Simulation summary

compound & symmetry & system & method & remark & result \\
\hline
HfTi2VO8 & Cm & neutral O vacancy (site 8 of 8), 36-atom cell & r2SCAN+D3(BJ) & - & net spin magnetization integrated over the cell 5 μB; highest spin magnetic moment among all atomic sites 1.448 μB \\
cubic perovskite thallium manganese chloride & - & neutral Cl vacancy (V$_{\mathrm{Cl}}$), 30-atom supercell & r2SCAN+rVV10 & doubtful & net spin magnetization integrated over the cell 0.111 μB; highest spin magnetic moment among all atomic sites 4.462 μB \\
AlGa$_{6}$InN$_{8}$ & F$\bar{4}$3m & neutral Cu interstitial (Cu$_{\mathrm{i}}$), 32-atom supercell & PBEsol & doubtful & net spin magnetization integrated over the cell 0.153 μB; highest spin magnetic moment among all atomic sites 0.010 μB \\
S$_{4}$SnTi & P$\bar{3}$m1 & Al on the Ti site (Al$_{\mathrm{Ti}}$), dopant: Al, 12.5% & r2SCAN+D3(BJ)-ATM & doubtful & net spin magnetization integrated over the cell 1 μB \\
K3PtH5 & P4/mbm & Ag substituting for Pt, 1 in 4 & optPBE-vdW & - & net spin magnetization integrated over the cell 1 μB; highest spin magnetic moment among all atomic sites 0.215 μB \\
Al$_{2}$CuMo & P4/mmm & neutral Cu vacancy (V$_{\mathrm{Cu}}$), 32-atom supercell & HISS & doubtful & net spin magnetization integrated over the cell 5.242 μB \\
FeNi$_{5}$Pd$_{2}$ & Pbam & neutral Fe vacancy (V$_{\mathrm{Fe}}$), 32-atom supercell & r2SCAN & doubtful & net spin magnetization integrated over the cell 27.47 μB \\
CuFe$_{2}$InSe$_{4}$ & I$\bar{4}$2m & neutral In self-interstitial (In$_{\mathrm{i}}$), 32-atom supercell & LDA & doubtful & net spin magnetization integrated over the cell 0.404 μB; highest spin magnetic moment among all atomic sites 2.856 μB \\
SSe$_{3}$Zn$_{4}$ & P$\bar{4}$3m & neutral Zn vacancy (V$_{\mathrm{Zn}}$), 32-atom supercell & r2SCAN+D4 & doubtful: the moment doesn't fit the electron count, so bands are partly filled on this k-mesh & net spin magnetization integrated over the cell 0.889 μB; highest spin magnetic moment among all atomic sites 0.130 μB \\
pseudowollastonite-type strontium metasilicate & - & Ga on the Si site (Ga$_{\mathrm{Si}}$) (site 2 of 2), 1-in-6 replacement & r2SCAN & - & net spin magnetization integrated over the cell 1 μB; highest spin magnetic moment among all atomic sites 0.263 μB \\
copper metasilicate (CuSiO$_{3}$) & Pmma & Ti on the Si site (Ti$_{\mathrm{Si}}$), dopant: Ti, 12.5% & PBEsol & not the ground state & net spin magnetization integrated over the cell 8 μB; highest spin magnetic moment among all atomic sites 0.687 μB \\
O$_{2}$Rb$_{5}$RhSe & P4/mmm & neutral Se vacancy (V$_{\mathrm{Se}}$), 36-atom supercell & TASK & - & net spin magnetization integrated over the cell 8.004 μB; highest spin magnetic moment among all atomic sites 1.411 μB \\
Ag$_{5}$F$_{8}$In & I$\bar{4}$ & neutral O interstitial (O$_{\mathrm{i}}$), 28-atom supercell & r2SCAN & - & net spin magnetization integrated over the cell 2 μB; highest spin magnetic moment among all atomic sites 0.860 μB \\
barium cyanamide (BaCN$_{2}$) & R$\bar{3}$c & B on the C site (B$_{\mathrm{C}}$), 1-in-12 replacement & mTASK & - & net spin magnetization integrated over the cell 1.005 μB; highest spin magnetic moment among all atomic sites 0.397 μB \\
sodium iodate (NaIO$_{3}$) & Pnma & neutral Na vacancy (V$_{\mathrm{Na}}$), 40-atom supercell & r2SCAN & - & net spin magnetization integrated over the cell 1 μB; highest spin magnetic moment among all atomic sites 0.447 μB \\
MgO$_{10}$P$_{2}$Sb$_{2}$ & P1 & Ge on the P site (Ge$_{\mathrm{P}}$) (site 1 of 2), 1-in-6 replacement & HLE17 & - & net spin magnetization integrated over the cell 1.018 μB; highest spin magnetic moment among all atomic sites 0.267 μB \\
BaLaMnNbO$_{6}$ & P1 & neutral O vacancy (V$_{\mathrm{O}}$) (site 1 of 6), 30-atom supercell & AM05 & not the ground state; doubtful & net spin magnetization integrated over the cell 13 μB; highest spin magnetic moment among all atomic sites 4.289 μB \\
Mg$_{2}$MnO$_{6}$Pb & R3 & Bi on the Pb site (Bi$_{\mathrm{Pb}}$), 1-in-4 replacement & r2SCAN+rVV10 & - & net spin magnetization integrated over the cell 11 μB; highest spin magnetic moment among all atomic sites 2.657 μB \\
lithium orthoniobate (Li$_{3}$NbO$_{4}$) & P2/c & Zn on the Li site (Zn$_{\mathrm{Li}}$) (site 2 of 3), 1-in-12 replacement & PBEsol & doubtful: the moment doesn't fit the electron count, so bands are partly filled on this k-mesh & net spin magnetization integrated over the cell 0.769 μB; highest spin magnetic moment among all atomic sites 0.256 μB \\
Y2V2O7 & Fd-3m & Bi substituting for Y, 1 in 8 & HSE12s & - & net spin magnetization integrated over the cell 8 μB; highest spin magnetic moment among all atomic sites 0.904 μB \\
tribarium tungstate (Ba$_{3}$WO$_{6}$) & P2$_{1}$/c & N on the O site (N$_{\mathrm{O}}$) (site 1 of 3), dopant: N, 8.33% & optB86b-vdW & - & net spin magnetization integrated over the cell 1.001 μB; highest spin magnetic moment among all atomic sites 0.510 μB \\
Li4Ca3Si2N6 & C2/m & neutral Li-on-Ca antisite (8-fold site), 30-atom cell & optB86b-vdW & doubtful & net spin magnetization integrated over the cell 0.362 μB; highest spin magnetic moment among all atomic sites 0.026 μB \\
RbKMg2H6 & P4/mmm & neutral H vacancy (site 2 of 3), 40-atom cell & rSCAN & - & net spin magnetization integrated over the cell 1 μB; highest spin magnetic moment among all atomic sites 0.035 μB \\
hafnon (hafnium silicate) & - & Al on the Si site (Al$_{\mathrm{Si}}$), dopant: Al, 25% & PBEsol & doubtful: the moment doesn't fit the electron count, so bands are partly filled on this k-mesh & net spin magnetization integrated over the cell 0.803 μB; highest spin magnetic moment among all atomic sites 0.093 μB \\
CCdFKO$_{3}$ & P$\bar{6}$c2 & neutral Cd vacancy (V$_{\mathrm{Cd}}$), 42-atom supercell & MVS & doubtful & net spin magnetization integrated over the cell 2.008 μB \\
zircon-type lutetium orthovanadate & I4$_{1}$/amd & Gd on the vanadium site (Gd$_{\mathrm{V}}$), 1-in-6 replacement & PBEsol+SOC & - & net spin magnetization integrated over the cell 4.964 μB; highest spin magnetic moment among all atomic sites 6.453 μB; maximum absolute local orbital moment 0.045 μB \\
Sr4RuGaO8 & Cmmm & Na substituting for Sr (site 2 of 2), 12.5% Na & r2SCAN & not the ground state & net spin magnetization integrated over the cell 5 μB; highest spin magnetic moment among all atomic sites 1.466 μB \\
KTaO3 & Pm-3m & Pt substituting for Ta, 1 in 7 & r2SCAN & - & net spin magnetization integrated over the cell 0.999 μB; highest spin magnetic moment among all atomic sites 0.341 μB \\
MnO$_{4}$Ti & P2$_{1}$/c & neutral O vacancy (V$_{\mathrm{O}}$) (next to 2 Mn and 1 Ti), 36-atom supercell & PBEsol & - & net spin magnetization integrated over the cell 0.000 μB; highest spin magnetic moment among all atomic sites 2.842 μB \\
magnesium selenate (MgSeO$_{4}$) & Pnma & P on the O site (P$_{\mathrm{O}}$) (site 3 of 3), 1-in-32 replacement & r2SCAN+D4 & - & net spin magnetization integrated over the cell 1 μB; highest spin magnetic moment among all atomic sites 0.402 μB \\
CrHf$_{2}$N$_{6}$Zr$_{3}$ & P$\bar{3}$m1 & Sc on the Zr site (Sc$_{\mathrm{Zr}}$) (site 2 of 2), 1-in-9 replacement & r2SCAN & doubtful & net spin magnetization integrated over the cell 6.13 μB \\
Ba2Zr3O8 & C2/m & neutral Li interstitial, 26-atom cell & HSE06 & doubtful & net spin magnetization integrated over the cell 0.500 μB; highest spin magnetic moment among all atomic sites 0.091 μB \\